Calculated properties

At the r2SCAN+rVV10 level, columnar-ordered Y-substituted wurtzite AlN (Y on 25% of cation sites, filled columns parallel to the c axis) (Al<sub>36</sub>Y<sub>12</sub>N<sub>48</sub> cell at its equilibrium lattice parameters) shows a mean Born effective charge of Al (perpendicular to c) of 2.61 e, a mean Born effective charge of Al (along c) of 2.59 e, a mean Born effective charge of Y (perpendicular to c) of 3.31 e, a mean Born effective charge of Y (along c) of 3.43 e, a mean Born effective charge of N (perpendicular to c) of -2.78 e and a mean Born effective charge of N (along c) of -2.80 e.
According to BEEF-vdW on rescaled rev-vdW-DF2 geometries, Ta_Si in WSi<sub>2</sub>(112) (tetragonal phase, Si termination, depth 4.4 Å) (remark: the same calculation in rev-vdW-DF2 missed its lab check on pure metals) has a substitution energy (Ta taken from solid Ta, Si returned to solid Si) of 1.57 eV.
At the PBEsol level, N on O's site next to a vacancy of O in cubic Sc2O3 (Ia-3) (in the lowest form on its migration path) (remark: a rival form or path lies close; not checked against measurements) shows a relaxation volume (charge +1, Fermi level at the valence band top) of 3.7 Å³ and a relaxation volume (charge +1, Fermi level at the conduction band bottom) of 4.7 Å³.
At the r2SCAN+rVV10 level, an unsupported 6-cation-layer Hf<sub>0.5</sub>Zr<sub>0.5</sub>O<sub>2</sub> (100) slab cleaved from the antipolar Pbca phase (indexing cell: 10.0 × 5.2 × 5.1 Å, cation order: alternating Hf/Zr planes, H<sub>2</sub>O coverage: 2 per 27 Å² cell on each face) (remark: not checked against measurements) shows a mean bond length of O bound to 4 cations (at the surface) of 2.17 Å, a mean Bader charge of O bound to 4 cations (at the surface) of -1.34 e, a mean bond length of OH bound to 1 cation (at the surface) of 2.00 Å, a mean Bader charge of OH bound to 1 cation (at the surface) of -0.66 e, a mean bond length of OH bound to 2 cations (at the surface) of 2.16 Å and a mean Bader charge of OH bound to 2 cations (at the surface) of -0.68 e.